Simulation summary

[r2SCAN+rVV10] rubidium silver selenide Rb3AgSe2 (R-3c): second-order elastic constant C11 = 24.3 GPa, second-order elastic constant C12 = 14.3 GPa, second-order elastic constant C13 = 13.4 GPa, second-order elastic constant C33 = 34.1 GPa, second-order elastic constant C44 = 6.1 GPa, second-order elastic constant C14 = 0.4 GPa
[DFT (r2SCAN)] intermetallic Ca2AuGa12 (P4/mmm): Fermi-level DOS projected onto Ca 3d orbitals (per eV per Ca atom) = 0.14, Fermi-level DOS projected onto Au 5d orbitals (per eV per Au atom) = 0.051, Fermi-level DOS projected onto Ga 4s orbitals (per eV per Ga atom) = 0.043, Fermi-level DOS projected onto Ga 4p orbitals (per eV per Ga atom) = 0.14
[DFT (r2SCAN)] dysprosium tin carbide Dy3SnC (Pm-3m): centre of gravity of the occupied C 2p states with respect to the Fermi energy = -2.55 eV
[r2SCAN+rVV10] H5NO6PV (Pca2_1): B/G ratio = 2.23, P-wave velocity V_P = 4.96 km/s, shear-wave speed c_s = 2.63 km/s, mean acoustic wave velocity = 2.94 km/s, Θ_D = 414 K, κ_min = 1.3 W m⁻¹ K⁻¹
[DFT (r2SCAN)] BiC2Y4 (Cmcm): centre of gravity of the occupied Bi 6p states with respect to the Fermi energy = -2.71 eV
[r2SCAN+U] nickel platinum oxide NiPtO4 (Cmmm): ΔH_f = -0.74 eV per atom
[DFT (r2SCAN)] Y5In2O (Pnma): saturation magnetic polarisation J_s = 0.058 T, Fermi-level spin polarization = 0.0 %
[r2SCAN+U] barium cobalt tin oxide Ba3CoSn2O9 (P-3m1): effective mass of electrons = 4.50 m₀